DFT results

Crystal  Space group  Method  Result
Ba₂Fe₄CP₃  Amm2  r²SCAN  second-order elastic constant C11 163 GPa; second-order elastic constant C12 26.8 GPa; second-order elastic constant C13 39.5 GPa; second-order elastic constant C22 147 GPa; second-order elastic constant C23 33.3 GPa; second-order elastic constant C33 112 GPa
BaGeB₂Se₆  P1  r²SCAN  second-order elastic constant C11 91.6 GPa; second-order elastic constant C12 15.5 GPa; second-order elastic constant C13 22.2 GPa; second-order elastic constant C22 84.8 GPa; second-order elastic constant C23 12.9 GPa; second-order elastic constant C33 73.4 GPa
AuV₂O₆  P1̄  r²SCAN+U  second-order elastic constant C24 27.0 GPa; second-order elastic constant C25 -8.2 GPa; second-order elastic constant C26 6.3 GPa; second-order elastic constant C34 32.9 GPa; second-order elastic constant C35 -24.2 GPa; second-order elastic constant C36 -10.2 GPa
ScCuZn  Amm2  r²SCAN  second-order elastic constant C44 52.5 GPa; second-order elastic constant C55 48.9 GPa; second-order elastic constant C66 53.0 GPa